DFT results

DFT-r2SCAN run on Sr5Zn3 (space group P4/mmm, tetragonal) finished: resistivity at 300 K (a) = 27 μΩ cm, resistivity at 300 K (c) = 26 μΩ cm